Computed values

crystal; case; theory; remark; log10 of the rate constant of the reaction from the adsorbed state in s⁻¹ (250 °C)
amorphous HfO2 with 6.7 OH/nm²; "reaction O-H* + HfCl4 → O-HfCl3* + HCl at a full inhibitor layer of phenylphosphonic acid (bound by PhPO3H2 + OH* → PC6H5O3* + H* + H2O; 3.3 per nm²), less one molecule per cell,, 1.19 nm² cell, gas at 10 Pa"; transition-state theory on HSE06-D3(BJ)//r2SCAN+rVV10; "not checked against measurements; from a constrained structure, not a true saddle; one patch of a glass that a learned potential made; the true top may be higher; with estimated vibrations"; 0.9